Calculated properties

crystal & symmetry & case & theory & remark & result \\
\hline
SbAs3Se6 & P21/m & -1.6% [100] uniaxial strain & HSE06+D3 & - & atomic volume 25.3 Å³/atom \\
cesium vanadium trichloride (CsVCl3) & P63/mmc & +0.5% (0001) biaxial strain & PBEsol & doubtful: the run may have ended in a false, metastable or unconverged electronic or spin state & magnetic moment 0.45 μB/atom \\
LiPt3 & Pm-3m & - & HSE06 & - & calculated band-gap energy 0.00 eV \\
Rh-Ni-Ag-Al compound Rh3Ni3Ag2Al8 & P4/mmm & - & SCAN & doubtful: it includes the strain energy of another functional's geometry & formation energy from the elements -0.75 eV/atom \\
Hf-Mn-Au compound Hf2MnAu9 & P4/mmm & - & PBEsol & - & lowest zone-center optical phonon frequency (negative if imaginary) 19.03 cm⁻¹ \\
Ag2ScAlS2Te2 & C2 & - & PET-MAD-S 1.6 (machine-learned potential) & - & VRH shear modulus G 12.39 GPa; VRH-averaged elastic modulus E 34.24 GPa; Voigt-Reuss-Hill Poisson ratio ν_VRH 0.381; longitudinal wave speed cL in a polycrystal 3.729 km s⁻¹; S-wave velocity of the polycrystalline material 1.633 km s⁻¹; elastic Debye temperature θD 182.7 K \\
Cs2TlCrF6 (cesium thallium chromium fluoride) & Fm-3m & - & MS-B86bl & - & max. atomic spin moment ms 2.871 μ_B \\
Pt16ZrBi & C2/m & - & PET-OMat-S (machine-learned potential) & - & formation energy from the elements -0.25 eV/atom \\
ordered Sc0.25Al0.75N & P-43m & - & HSE06 & - & bulk modulus B0 192 GPa \\
PuO & R-3m & +2.4% uniaxial strain along [1-100], other dimensions held & HSE06 & doubtful: the cells may be in different spin or electronic states, so their differences needn't come from the stated change & calculated band-gap energy 0.00 eV \\
VNiCl4I2 & C2/m & - & HSE06 & - & magnetic moment 0.38 μB/atom \\
LiAuCl2 & R-3m & - & G0W0+BSE & - & binding energy of the first direct exciton 1.348 eV; real part of the complex refractive index at 589 nm with excitonic effects 1.968 \\